{"compound": "tetragonal Ti5Fe4Co", "space_group": "P4/mmm", "method": "DFT (r2SCAN)", "interband ε2 (3 eV)": 29, "interband ε2 (5 eV)": 11}
{"compound": "La2Pt4P3", "space_group": "I-4m2", "method": "DFT (r2SCAN)", "interband ε2 (3 eV)": 13, "interband ε2 (5 eV)": 10}
{"compound": "monoclinic Sr3Cu2Au4", "space_group": "C2/m", "method": "DFT (r2SCAN)", "interband ε2 (3 eV)": 6.9, "interband ε2 (5 eV)": 4.0}
{"compound": "triclinic RuAlSi", "space_group": "P-1", "method": "DFT (r2SCAN)", "interband ε2 (3 eV)": 19, "interband ε2 (5 eV)": 18}
{"compound": "cubic WFe2Be", "space_group": "Fm-3m", "method": "DFT (r2SCAN)", "interband ε2 (3 eV)": 27, "interband ε2 (5 eV)": 9.7}
{"compound": "monoclinic Zr2Se2S", "space_group": "C2/m", "method": "DFT (r2SCAN)", "interband ε2 (3 eV)": 4.8, "interband ε2 (5 eV)": 8.3}
{"compound": "La2IrSn2", "space_group": "C2/m", "method": "DFT (r2SCAN)", "interband ε2 (3 eV)": 12, "interband ε2 (5 eV)": 8.8}
{"compound": "orthorhombic CaZn2Ga", "space_group": "Amm2", "method": "DFT (r2SCAN)", "interband ε2 (3 eV)": 15, "interband ε2 (5 eV)": 4.2}
{"compound": "rhombohedral V2GaN", "space_group": "R3m", "method": "DFT (r2SCAN)", "interband ε2 (0.5 eV)": 70, "interband ε2 (0.75 eV)": 37, "interband ε2 (1 eV)": 26, "interband ε2 (1.25 eV)": 27, "interband ε2 (1.5 eV)": 25, "interband ε2 (2 eV)": 17}
{"compound": "La8RuSn2", "space_group": "C2/m", "method": "DFT (r2SCAN)", "interband ε2 (3 eV)": 15, "interband ε2 (5 eV)": 6.7}
{"compound": "tetragonal Sr2PdIn7", "space_group": "P-4m2", "method": "DFT (r2SCAN)", "interband ε2 (3 eV)": 12, "interband ε2 (5 eV)": 4.4}
{"compound": "Mn2NiGa martensite", "space_group": "I-4m2", "method": "DFT (r2SCAN)", "interband ε2 (3 eV)": 19, "interband ε2 (5 eV)": 8.3}
{"compound": "orthorhombic MgNiGe", "space_group": "Pnma", "method": "DFT (r2SCAN)", "interband ε2 (0.5 eV)": 45, "interband ε2 (0.75 eV)": 46, "interband ε2 (1 eV)": 46, "interband ε2 (1.25 eV)": 33, "interband ε2 (1.5 eV)": 22, "interband ε2 (2 eV)": 14}
{"compound": "tetragonal CaNiGe2Si", "space_group": "I4mm", "method": "DFT (r2SCAN)", "interband ε2 (0.5 eV)": 52, "interband ε2 (0.75 eV)": 34, "interband ε2 (1 eV)": 47, "interband ε2 (1.25 eV)": 24, "interband ε2 (1.5 eV)": 17, "interband ε2 (2 eV)": 16}
{"compound": "orthorhombic ZrAgGaAl", "space_group": "Pmmm", "method": "DFT (r2SCAN)", "interband ε2 (3 eV)": 15, "interband ε2 (5 eV)": 9.8}
{"compound": "tetragonal SrPdPtGa2", "space_group": "P4/nmm", "method": "DFT (r2SCAN)", "interband ε2 (0.5 eV)": 114, "interband ε2 (0.75 eV)": 58, "interband ε2 (1 eV)": 32, "interband ε2 (1.25 eV)": 24, "interband ε2 (1.5 eV)": 19, "interband ε2 (2 eV)": 9.8}
{"compound": "tetragonal ZrFeNiSi2", "space_group": "I-4m2", "method": "DFT (r2SCAN)", "interband ε2 (0.5 eV)": 72, "interband ε2 (0.75 eV)": 40, "interband ε2 (1 eV)": 27, "interband ε2 (1.25 eV)": 24, "interband ε2 (1.5 eV)": 20, "interband ε2 (2 eV)": 16}
{"compound": "hexagonal LaTaB4", "space_group": "P6/mmm", "method": "DFT (r2SCAN)", "interband ε2 (0.5 eV)": 33, "interband ε2 (0.75 eV)": 33, "interband ε2 (1 eV)": 34, "interband ε2 (1.25 eV)": 33, "interband ε2 (1.5 eV)": 28, "interband ε2 (2 eV)": 22}
{"compound": "FeRhAl2", "space_group": "P4/mmm", "method": "DFT (r2SCAN)", "interband ε2 (3 eV)": 12, "interband ε2 (5 eV)": 9.0}
{"compound": "TiFe4Rh", "space_group": "F-43m", "method": "DFT (r2SCAN)", "interband ε2 (0.5 eV)": 58, "interband ε2 (0.75 eV)": 56, "interband ε2 (1 eV)": 64, "interband ε2 (1.25 eV)": 38, "interband ε2 (1.5 eV)": 41, "interband ε2 (2 eV)": 28}
{"compound": "tetragonal CuTe", "space_group": "P4/nmm", "method": "r2SCAN+rVV10", "interband ε2 (0.5 eV)": 30, "interband ε2 (0.75 eV)": 20, "interband ε2 (1 eV)": 22, "interband ε2 (1.25 eV)": 17, "interband ε2 (1.5 eV)": 12, "interband ε2 (2 eV)": 3.7}
{"compound": "tetragonal MoZnGa2", "space_group": "I4/mmm", "method": "DFT (r2SCAN)", "interband ε2 (0.5 eV)": 3.3, "interband ε2 (0.75 eV)": 6.6, "interband ε2 (1 eV)": 8.4, "interband ε2 (1.25 eV)": 9.6, "interband ε2 (1.5 eV)": 10, "interband ε2 (2 eV)": 13}
{"compound": "cubic Sc3Mg5", "space_group": "Im-3m", "method": "DFT (r2SCAN)", "interband ε2 (3 eV)": 9.4, "interband ε2 (5 eV)": 9.3}
{"compound": "tetragonal BaSr2Pt2", "space_group": "P4/mbm", "method": "DFT (r2SCAN)", "interband ε2 (3 eV)": 8.3, "interband ε2 (5 eV)": 4.8}
{"compound": "BaRhZn3", "space_group": "Imma", "method": "DFT (r2SCAN)", "interband ε2 (3 eV)": 8.8, "interband ε2 (5 eV)": 5.5}
{"compound": "Sr3Au4Al2", "space_group": "C2/m", "method": "DFT (r2SCAN)", "interband ε2 (0.5 eV)": 75, "interband ε2 (0.75 eV)": 54, "interband ε2 (1 eV)": 33, "interband ε2 (1.25 eV)": 24, "interband ε2 (1.5 eV)": 17, "interband ε2 (2 eV)": 14}
{"compound": "orthorhombic La6Mg5Bi", "space_group": "Cmmm", "method": "DFT (r2SCAN)", "interband ε2 (3 eV)": 11, "interband ε2 (5 eV)": 5.6}
{"compound": "La3AgAu3", "space_group": "Imm2", "method": "DFT (r2SCAN)", "interband ε2 (3 eV)": 6.1, "interband ε2 (5 eV)": 6.3}
{"compound": "orthorhombic Ti3ZnO", "space_group": "Cmcm", "method": "DFT (r2SCAN)", "interband ε2 (3 eV)": 14, "interband ε2 (5 eV)": 6.9}
{"compound": "trigonal Ag3In2SbSe6", "space_group": "P-3m1", "method": "DFT (r2SCAN)", "interband ε2 (0.5 eV)": 3.8, "interband ε2 (0.75 eV)": 1.8, "interband ε2 (1 eV)": 2.0, "interband ε2 (1.25 eV)": 5.8, "interband ε2 (1.5 eV)": 12, "interband ε2 (2 eV)": 11}
{"compound": "tetragonal Lu2Cu2In", "space_group": "P4/mbm", "method": "DFT (r2SCAN)", "interband ε2 (0.5 eV)": 55, "interband ε2 (0.75 eV)": 31, "interband ε2 (1 eV)": 30, "interband ε2 (1.25 eV)": 27, "interband ε2 (1.5 eV)": 21, "interband ε2 (2 eV)": 16}
{"compound": "cubic Au2ZrGa", "space_group": "Fm-3m", "method": "DFT (r2SCAN)", "interband ε2 (0.5 eV)": 12, "interband ε2 (0.75 eV)": 12, "interband ε2 (1 eV)": 22, "interband ε2 (1.25 eV)": 46, "interband ε2 (1.5 eV)": 48, "interband ε2 (2 eV)": 20}